Simulation summary

Formula; System; Theory; Remark; Mean absolute ⁶⁷Zn NQCC (C_Q) over all Zn nuclei [MHz]; Average absolute ⁶⁷Zn NQCC (C_Q) across the 3 sites bonded to 3 O atoms [MHz]; Average absolute ⁶⁷Zn NQCC (C_Q) across the 19 sites bonded to 4 O atoms [MHz]
InGaZnO₄ (amorphous, low density, 5.24 g/cm³); 24 Zn atoms, undefected host, quenched structure no. 1; r²SCAN; "such values missed their lab check; a learned potential made the glass"; 26.2; 49.7; 23.2